Computed values

(11-20) hexagonal CuPdLa2Ge2 surface in P-6m2, No. 187, 4.3 Å thick
functional: PBEsol
work function: 3.89 eV

SrAg2InGa in Imm2, (010) surface, 6.7 Å film
functional: vdW-DF-C09
work function: 3.46 eV

(110) tetragonal Co4Rh surface in I4/mmm, No. 139, 7.2 Å thick
functional: PBEsol
work function: 4.84 eV

(110) cubic AlMoWTi surface in F-43m, No. 216, 4.4 Å thick
functional: HSE06
work function: 4.57 eV

Ag3Ga2, (0001) film, about 11 Å thick, with Al for the outermost Ga
functional: HSE06
remark: doubtful: the cells may differ in a second way, such as a distortion that only some of them made, so their differences needn't come from the stated change
work function: 4.42 eV

(110) tetragonal GaCu2Ti3 surface in P4/mmm, No. 123, 7.9 Å thick
functional: optB86b-vdW
work function: 4.11 eV

(001) orthorhombic SnZn5Ca6 surface in Immm, No. 71, 7.7 Å thick
functional: PBEsol
work function: 3.17 eV

YZr2Ga, (110) film, about 8 Å thick (on the ordered crystal's own axes), with Hf for the outermost Zr
functional: r2SCAN-L
work function: 3.23 eV

(010) orthorhombic Ag2H2F5 surface in Immm, No. 71, 4.8 Å thick
functional: r2SCAN
work function: 7.41 eV

(101) tetragonal Zn2RuSc2 surface in I4/mmm, No. 139, 9.4 Å thick
functional: r2SCAN
work function: 3.21 eV

Zr3CoGe2 in Pnma, (001) surface, 10.4 Å film
functional: LDA
work function: 4.26 eV

(001) tetragonal Nb2Ti3 surface in I4/mmm, No. 139, 21.8 Å thick
functional: PBEsol
work function: 3.44 eV

Mg4PtPdGe2 in P-6m2, (11-20) surface, 10.9 Å film
functional: MS-B86bl
work function: 4.03 eV

IrLaGeN, (100) slab, film thickness ~10 Å, plane indexed on the ordered lattice, Pd replacing the outermost Ir atoms
functional: HSE06
work function: 2.83 eV

(110) triclinic La6CN2 surface in P-1, No. 2, 12.4 Å thick
functional: LDA
remark: doubtful: the cells may differ in a second way, such as a distortion that only some of them made, so their differences needn't come from the stated change
work function: 2.67 eV

Sc2Pd2Ge in C2/c, (100) surface, 8.5 Å film
functional: r2SCAN+D3(BJ)+SOC
work function: 3.19 eV